{"formula": "Fe2TiO5", "sg": "C2/c", "case": "(11-2) surface, ending in O over O, from the bulk band edges", "xc": "HSE", "CBM depth below vacuum [eV]": 4.66}